First-principles data

HSE06 predicts that orthorhombic GeMgN2 has a least vertical distance from the electrons' band to the next, near its edge, in HSE06, up to 5 eV of 2.31 eV.
HSE06 predicts that kesterite Ag2SnTe4Zn has a least vertical distance from the electrons' band to the next, near its edge, in HSE06, up to 5 eV of 1.54 eV.
HSE06 predicts that BaTe3O7 (P21/c) has a least vertical distance from the electrons' band to the next, near its edge, in HSE06, up to 5 eV of 0.00 eV, a mean mass of the heavier carrier in HSE06 of 14.59 mₑ and a ratio of the heavier carrier's mean mass to the lighter one's in HSE06 of 5.41.
HSE06 predicts that triclinic Cl13F7Sb4 (P1, #1) has a least vertical distance from the electrons' band to the next, near its edge, in HSE06, up to 5 eV of 0.89 eV and a limited density-of-states mass of the electrons in HSE06 of 0.819 mₑ.